AM05 predicts that Mo2MnVPt4 in Cmmm (remark: doubtful: it includes the strain energy of another functional's geometry) has a heat of formation of -0.3 eV/atom. PET-OMAD-S (machine-learned potential) predicts that BiInNb6 in Pm-3 has an isotropic shear modulus μ (Hill approximation) of 47.23 GPa, a Hill-averaged Young's modulus of 128.4 GPa, a maximum zone-centre vibrational frequency of the computational cell of 199.4 1/cm, an excess enthalpy over a mechanical mixture of Pm-3n Nb3In and Pm-3n Nb3Bi of -9.552 meV per atom, a Hill-averaged Poisson ratio of 0.360 and a longitudinal wave speed c_L in a polycrystal of 4.671 km/s. r²SCAN+D3(BJ)-ATM predicts that GaHf2N in R-3m has a D(E) averaged from about 0.2 eV below to about 0.2 eV above E_F of 0.337 states/eV per atom and a mean magnitude of the group velocity on the Fermi surface of 5.654 10⁵ m/s. BEEF-vdW predicts that ordered Ba0.75Sr0.25 in Pm-3m has a D(E) averaged from about 0.2 eV below to about 0.2 eV above E_F of 1.752 states/eV per atom and a mean magnitude of the group velocity on the Fermi surface of 1.973 10⁵ m/s. vdW-DF3-opt2 gives BaNaP in P4/nmm a heat of formation of -0.8 eV/atom. PBEsol predicts that GaCu2Ti in Fm-3m (lattice parameters set to TiCu2Al values) has an electron-phonon resistivity at 300 K of 20 μΩ·cm. r²SCAN gives SnNi2Zr2 in Cmmm a lowest zone-center optical phonon frequency (negative if imaginary) of 93.01 1/cm. HSE06+BSE gives AlCrCl6 in R-3 an exciton binding energy (lowest direct state) of 2.238 eV and a lowest dipole-allowed exciton energy of 2.716 eV. r²SCAN predicts that CdSiF6 in R-3 has an ε_s of 5. PBEsol gives In5N2PAs2 in R3m a V/N of 22 Å3/atom. HISS gives Ca6HfO8 in Fm-3m (remark: without LO-TO splitting) a highest-frequency Γ mode without LO–TO splitting of 646 1/cm. r²SCAN predicts that HfSiO4 in I41/amd (+1% biaxial strain in the (110) plane) has a calculated E_g^dir of 6.324 eV.